DFT results

Task: estimate the r2SCAN result for AsP2SeY4 (space group P2/m).
Answer: G-modulus 60.8 GPa, Young's modulus of elasticity 148 GPa, Poisson's coefficient ν 0.22, ρ_calc 5.03 g/cm3, bulk modulus −V(∂P/∂V) 87.3 GPa and universal elastic anisotropy (AU) 0.49

Q: What does r2SCAN give for K2H2P2O6·2H2O (space group P21/c)?
A: The G-modulus is 14.2 GPa, the Young's modulus of elasticity is 36.8 GPa, the Poisson's coefficient ν is 0.29, the ρ_calc is 2.16 g/cm3, the bulk modulus −V(∂P/∂V) is 28.7 GPa and the universal elastic anisotropy (AU) is 0.46.

Task: estimate the r2SCAN result for Ag10BaLa (space group Pmmm).
Answer: G-modulus 21.8 GPa, Young's modulus of elasticity 59.2 GPa, Poisson's coefficient ν 0.36, ρ_calc 8.54 g/cm3, bulk modulus −V(∂P/∂V) 70.3 GPa and universal elastic anisotropy (AU) 0.11

Task: estimate the r2SCAN+rVV10 result for AgBa2NRu (space group P4/mmm).
Answer: G-modulus 30.4 GPa, Young's modulus of elasticity 78.8 GPa, Poisson's coefficient ν 0.30, ρ_calc 6.62 g/cm3, bulk modulus −V(∂P/∂V) 58.0 GPa and universal elastic anisotropy (AU) 3.4

Task: estimate the r2SCAN result for Mn3B (space group I-4).
Answer: G-modulus 117 GPa, Young's modulus of elasticity 272 GPa, Poisson's coefficient ν 0.16, ρ_calc 7.14 g/cm3, bulk modulus −V(∂P/∂V) 133 GPa and universal elastic anisotropy (AU) 0.36

Experimentally, K2Mn(SO4)F3 (Pbcn) has a density of 2.87 g/cm³ (single crystal, X-ray density).
Q: What does r2SCAN+U give for K2Mn(SO4)F3 (space group P21/c)?
A: The G-modulus is 13.5 GPa, the Young's modulus of elasticity is 35.7 GPa, the Poisson's coefficient ν is 0.32, the ρ_calc is 2.88 g/cm3, the bulk modulus −V(∂P/∂V) is 33.0 GPa and the universal elastic anisotropy (AU) is 0.44.

Task: estimate the r2SCAN result for InNbS2 (space group P-6m2).
Answer: G-modulus 32.9 GPa, Young's modulus of elasticity 82.7 GPa, Poisson's coefficient ν 0.26, ρ_calc 5.41 g/cm3, bulk modulus −V(∂P/∂V) 55.6 GPa and universal elastic anisotropy (AU) 2.1

Q: What does r2SCAN give for Fe2NdSi2 (space group I4/mmm)?
A: The G-modulus is 70.2 GPa, the Young's modulus of elasticity is 176 GPa, the Poisson's coefficient ν is 0.26, the ρ_calc is 6.29 g/cm3, the bulk modulus −V(∂P/∂V) is 121 GPa and the universal elastic anisotropy (AU) is 0.27.

Q: What does r2SCAN+rVV10 give for C2H10As2N2O4 (space group C2/c)?
A: The G-modulus is 9.0 GPa, the Young's modulus of elasticity is 23.5 GPa, the Poisson's coefficient ν is 0.30, the ρ_calc is 2.38 g/cm3, the bulk modulus −V(∂P/∂V) is 19.0 GPa and the universal elastic anisotropy (AU) is 1.1.

Task: estimate the r2SCAN result for H8O8PtSr2 (space group P21/c).
Answer: G-modulus 30.7 GPa, Young's modulus of elasticity 78.7 GPa, Poisson's coefficient ν 0.28, ρ_calc 4.64 g/cm3, bulk modulus −V(∂P/∂V) 59.1 GPa and universal elastic anisotropy (AU) 0.08

Task: estimate the r2SCAN result for PdSrZn (space group P63/mmc).
Answer: G-modulus 21.1 GPa, Young's modulus of elasticity 56.1 GPa, Poisson's coefficient ν 0.33, ρ_calc 6.00 g/cm3, bulk modulus −V(∂P/∂V) 50.2 GPa and universal elastic anisotropy (AU) 0.42

Task: estimate the r2SCAN result for Ga2Pd9V (space group P4/mmm).
Answer: G-modulus 59.5 GPa, Young's modulus of elasticity 160 GPa, Poisson's coefficient ν 0.35, ρ_calc 10.9 g/cm3, bulk modulus −V(∂P/∂V) 176 GPa and universal elastic anisotropy (AU) 1.3

Measurements on BaMgSi (anti-PbFCl type, P4/nmm) find a density of 3.81 g/cm³ (directly measured density).
Q: What does r2SCAN give for BaMgSi (space group Pnma)?
A: The G-modulus is 22.3 GPa, the Young's modulus of elasticity is 55.0 GPa, the Poisson's coefficient ν is 0.23, the ρ_calc is 3.76 g/cm3, the bulk modulus −V(∂P/∂V) is 29.2 GPa and the universal elastic anisotropy (AU) is 3.8.

Task: estimate the r2SCAN result for Cu2In2IrPtTi2 (space group P-4m2).
Answer: G-modulus 32.9 GPa, Young's modulus of elasticity 92.6 GPa, Poisson's coefficient ν 0.41, ρ_calc 11.1 g/cm3, bulk modulus −V(∂P/∂V) 170 GPa and universal elastic anisotropy (AU) 7.7

Task: estimate the r2SCAN result for Ca6Bi2ON (space group Fm-3m).
Answer: G-modulus 40.9 GPa, Young's modulus of elasticity 98.9 GPa, Poisson's coefficient ν 0.21, ρ_calc 4.98 g/cm3, bulk modulus −V(∂P/∂V) 56.7 GPa and universal elastic anisotropy (AU) 0.27

Task: estimate the r2SCAN result for N8NbTi7 (space group Fm-3m).
Answer: G-modulus 196 GPa, Young's modulus of elasticity 484 GPa, Poisson's coefficient ν 0.23, ρ_calc 5.81 g/cm3, bulk modulus −V(∂P/∂V) 301 GPa and universal elastic anisotropy (AU) 0.18